{"compound": "Li1 Mg1 Pd1 Sn1", "space_group": "No. 216", "method": "r2SCAN", "absorption of a small sphere in water (400 to 700 nm) [μm²/μm³]": 17, "absorption of a small sphere in water (700 to 1350 nm) [μm²/μm³]": 12}